First-principles data

| crystal | symmetry | system | theory | remark | site spin magnetisation (Voronoi-cell integration) [electrons] |
|---|---|---|---|---|---|
| diamond cubic Si | - | interstitial Si complexed with Ge on a lattice site (Si(i)–Ge(Si)), charge -1, spin 1/2, about Cs symmetry, nucleus: Si with 4 Si at 2.35 to 2.37 Å, 5.24 Å from the atom with the most spin, mean of 2 alike | r2SCAN on HSE06 geometries | probably depends on the cell's size; sensitive to the k-mesh | 0.018 |
| monoclinic HfO2 | P21/c | F on the O site complexed with C on the O site (F(O)–C(O)), charge 0, spin 1/2, on the O site with 4 Hf at a mean 2.20 Å and the O site with 3 Hf at a mean 2.08 Å, about C1 symmetry, nucleus: Hf with 5 O at 2.07 to 2.17 Å, 1 F at 2.21 Å and 1 C at 2.23 Å, 2.23 Å from the atom with the most spin | r2SCAN on HSE06 geometries | this charge is never the stable one | 0.063 |
| 4H-CSi | - | missing C atom complexed with Ge on the Si site (v(C)–Ge(Si)), 4H polytype, charge -1, spin 1/2, on the hexagonal site of C and the hexagonal site of Si, about C1 symmetry, nucleus: C with 4 Si at 1.87 to 1.91 Å, 4.74 Å from the atom with the most spin | r2SCAN on HSE06 geometries | - | 0.039 |
| β-Si3N4 | P63/m | Ti on Si's site next to a vacancy of N, charge -2, spin 1/2, on the N site with 3 Si at a mean 1.74 Å, about Cs symmetry, nucleus: Si with 4 N at 1.67 to 1.75 Å, 3.02 Å from the atom with the most spin | PBEsol on HSE06 geometries | - | 0.034 |